First-principles data

At the DFT (r2SCAN) level, a sodium-on-bismuth substitution (NaBi) in Aurivillius-phase strontium bismuth tantalum oxide in Cmc2<sub>1</sub> shows a unpaired electrons (charge +3) of 1, a unpaired electrons (charge +1) of 1, a unpaired electrons (charge 0) of 0.0 and a unpaired electrons (charge -2) of 0.0. According to DFT (r2SCAN), a bromine-on-fluorine substitution (BrF) in α-aluminium trifluoride in R-3c has a unpaired electrons (charge +3) of 1, a unpaired electrons (charge +2) of 0.0, a unpaired electrons (charge +1) of 1, a unpaired electrons (charge 0) of 0.0, a local moment on the Br atom (charge +3, in its PAW sphere) of 0.56 μB and a local moment on the Br atom (charge +1, in its PAW sphere) of 0.61 μB. According to DFT (r2SCAN), Rh on Al's site in Al8SbAs7 in F-43m (an ordered alloy, on the 16e site with 3 As + 1 Sb neighbours at a mean 2.49 Å) (remark: the spin is unsure) has a unpaired electrons (charge +2) of 0.0, a unpaired electrons (charge +1) of 1, a unpaired electrons (charge -1) of 1, a local moment on the Rh atom (charge +1, in its PAW sphere) of 0.44 μB and a local moment on the Rh atom (charge -1, in its PAW sphere) of 0.51 μB. At the DFT (r2SCAN) level, a manganese-on-zirconium substitution (MnZr) in ordered Hf<sub>0.5</sub>Zr<sub>0.5</sub>O<sub>2</sub> in P-1 (alloy with an ordered atomic arrangement) shows a unpaired electrons (charge +1) of 2, a unpaired electrons (charge 0) of 3, a unpaired electrons (charge -1) of 4, a unpaired electrons (charge -2) of 5, a local moment on the Mn atom (charge +1, in its PAW sphere) of 2.89 μB and a local moment on the Mn atom (charge 0, in its PAW sphere) of 2.95 μB. According to r2SCAN+rVV10, a rhodium-on-aluminum substitution (RhAl) in zinc-blende aluminium antimonide (remark: the spin is unsure) has a unpaired electrons (charge +2) of 0.0, a unpaired electrons (charge +1) of 1 and a local moment on the Rh atom (charge +1, in its PAW sphere) of 0.42 μB. According to DFT (r2SCAN), iron at an interstitial site (Fe<sub>i</sub>) in CuAu-I Ga<sub>0.5</sub>Al<sub>0.5</sub>As (alloy with an ordered atomic arrangement) (remark: a lower state may be missing) has a unpaired electrons (charge +2) of 4, a unpaired electrons (charge +1) of 3, a unpaired electrons (charge 0) of 2, a local moment on the Fe atom (charge +2, in its PAW sphere) of 3.13 μB, a local moment on the Fe atom (charge +1, in its PAW sphere) of 2.77 μB and a local moment on the Fe atom (charge 0, in its PAW sphere) of 2.20 μB. At the DFT (r2SCAN) level, chromium at an interstitial site (Cr<sub>i</sub>) in ordered Ga<sub>0.125</sub>Al<sub>0.875</sub>N in Cm (alloy with an ordered atomic arrangement) (remark: a lower state may be missing) shows a unpaired electrons (charge -2) of 4. At the DFT (r2SCAN) level, interstitial Ti in Al7BN8 in Cm (an ordered alloy) (remark: the spin is unsure; a lower state may be missing; the guest may have taken a host atom's site) shows a unpaired electrons (charge +2) of 0.0, a unpaired electrons (charge +1) of 1 and a local moment on the Ti atom (charge +1, in its PAW sphere) of 0.83 μB. At the DFT (r2SCAN) level, a bromine-on-oxygen substitution (BrO) in tetragonal lead(II) titanate in P4mm (Wyckoff 1b site, 1-fold coordinated by Ti, mean neighbour distance 1.76 Å) shows a unpaired electrons (charge +1) of 0.0 and a unpaired electrons (charge 0) of 1. According to DFT (r2SCAN), an iridium-on-germanium substitution (IrGe) in rutile germanium(IV) oxide (remark: the spin is unsure) has a unpaired electrons (charge +2) of 1, a unpaired electrons (charge +1) of 2, a unpaired electrons (charge 0) of 1, a unpaired electrons (charge -1) of 0.0, a local moment on the Ir atom (charge +2, in its PAW sphere) of 0.49 μB and a local moment on the Ir atom (charge +1, in its PAW sphere) of 1.09 μB. At the DFT (r2SCAN) level, gold at an interstitial site (Au<sub>i</sub>) in ZrSiO<sub>4</sub> (zirconium(IV) silicate) in I4<sub>1</sub>/amd (remark: the spin is unsure; a lower state may be missing; the guest may have taken a host atom's site) shows a unpaired electrons (charge -1) of 0.0. At the DFT (r2SCAN) level, interstitial Pd in InAl3As4 in P-43m (an ordered alloy) (remark: the spin is unsure; a lower state may be missing) shows a unpaired electrons (charge +1) of 1, a unpaired electrons (charge 0) of 0.0 and a local moment on the Pd atom (charge +1, in its PAW sphere) of 0.33 μB. According to DFT (r2SCAN), boron at an interstitial site (B<sub>i</sub>) in C-type yttrium sesquioxide (remark: the spin is unsure; a lower state may be missing) has a unpaired electrons (charge -2) of 1 and a unpaired electrons (charge -3) of 0.0. At the DFT (r2SCAN) level, interstitial Si in MgZn3Se4 in P-43m (an ordered alloy) (remark: the spin is unsure; a lower state may be missing) shows a unpaired electrons (charge +2) of 0.0, a unpaired electrons (charge +1) of 1, a unpaired electrons (charge 0) of 0.0, a unpaired electrons (charge -1) of 1, a local moment on the Si atom (charge +1, in its PAW sphere) of 0.18 μB and a local moment on the Si atom (charge -1, in its PAW sphere) of 0.21 μB. At the DFT (r2SCAN) level, a vanadium-on-aluminum substitution in ordered In<sub>0.25</sub>Al<sub>0.75</sub>P in P-43m (alloy with an ordered atomic arrangement) shows a unpaired electrons (charge +1) of 1, a unpaired electrons (charge 0) of 2, a unpaired electrons (charge -1) of 3, a local moment on the V atom (charge +1, in its PAW sphere) of 1.18 μB, a local moment on the V atom (charge 0, in its PAW sphere) of 1.88 μB and a local moment on the V atom (charge -1, in its PAW sphere) of 2.35 μB. According to DFT (r2SCAN), a hydrogen-on-nitrogen substitution (HN) in Si<sub>2</sub>CN<sub>4</sub> (silicon carbodiimide nitride) in Aea2 (Wyckoff 8b site, 1-fold coordinated by C, mean neighbour distance 1.21 Å) has a unpaired electrons (charge +2) of 0.0, a unpaired electrons (charge 0) of 0.0, a unpaired electrons (charge -2) of 0.0, a unpaired electrons (charge -3) of 1 and a local moment on the H atom (charge -3, in its PAW sphere) of 0.00 μB. According to r2SCAN+rVV10, a tin-on-selenium substitution (SnSe) in ordered Mg<sub>0.5</sub>Zn<sub>0.5</sub>Se in P-4m2 (alloy with an ordered atomic arrangement) (remark: a lower state may be missing; the spin is unsure) has a unpaired electrons (charge +4) of 0.0. According to DFT (r2SCAN), a carbon-on-oxygen substitution (CO) in cubic dysprosium sesquioxide (remark: the spin is unsure; 4f moments left out) has a unpaired electrons (charge -2) of 0.0. At the DFT (r2SCAN) level, a rhodium-on-boron substitution (RhB) in BN (boron nitride) in F-43m (remark: the spin is unsure) shows a unpaired electrons (charge +2) of 0.0, a unpaired electrons (charge +1) of 1, a unpaired electrons (charge -1) of 3, a unpaired electrons (charge -2) of 2, a local moment on the Rh atom (charge +1, in its PAW sphere) of 0.52 μB and a local moment on the Rh atom (charge -1, in its PAW sphere) of 1.66 μB. According to DFT (r2SCAN), Rh on La's site in rhombohedral LaAlO3 in R-3c (remark: the spin is unsure) has a unpaired electrons (charge +2) of 2, a unpaired electrons (charge 0) of 0.0, a unpaired electrons (charge -1) of 1, a unpaired electrons (charge -2) of 2, a unpaired electrons (charge -3) of 1 and a local moment on the Rh atom (charge +2, in its PAW sphere) of 0.76 μB. At the DFT (r2SCAN) level, a vanadium-on-aluminum substitution in ordered In<sub>0.125</sub>Al<sub>0.875</sub>N in Cm (alloy with ordered site occupancy, 4b crystallographic site with 4 adjacent nitrogen atoms, 1.90 Å away on average) shows a unpaired electrons (charge +2) of 0.0, a unpaired electrons (charge +1) of 1, a unpaired electrons (charge 0) of 2, a unpaired electrons (charge -1) of 3, a local moment on the V atom (charge +1, in its PAW sphere) of 0.97 μB and a local moment on the V atom (charge 0, in its PAW sphere) of 1.81 μB. At the r2SCAN+rVV10 level, a bismuth-on-selenium substitution (BiSe) in γ-indium(II) selenide in R3m (at the 3a Wyckoff position with 3 In nearest neighbours, average distance 2.65 Å) shows a unpaired electrons (charge 0) of 1, a unpaired electrons (charge -1) of 0.0 and a local moment on the Bi atom (charge 0, in its PAW sphere) of 0.12 μB. According to r2SCAN+rVV10, a platinum-on-germanium substitution (PtGe) in cristobalite-like germanium(IV) selenide in I-42d (remark: the spin is unsure) has a unpaired electrons (charge -1) of 1, a unpaired electrons (charge -2) of 0.0, a unpaired electrons (charge -3) of 1, a unpaired electrons (charge -4) of 0.0, a local moment on the Pt atom (charge -1, in its PAW sphere) of 0.35 μB and a local moment on the Pt atom (charge -3, in its PAW sphere) of 0.36 μB. According to DFT (r2SCAN), a potassium-on-gallium substitution (KGa) in 3C-gallium monophosphide has a unpaired electrons (charge 0) of 0.0, a unpaired electrons (charge -1) of 1, a unpaired electrons (charge -2) of 0.0 and a local moment on the K atom (charge -1, in its PAW sphere) of 0.03 μB.